DFT results

Task: estimate the PBEsol result for Ba2Pt2Au2BiAsSb2 (Pm).
Answer: N(E) within ~0.2 eV of EF 0.340 states/eV per atom

Q: What does optB88-vdW give for TaZnGa2 (P4/mmm) (remark: doubtful: it includes the strain energy of another functional's geometry)?
A: The E_form is -0.02 eV atom⁻¹.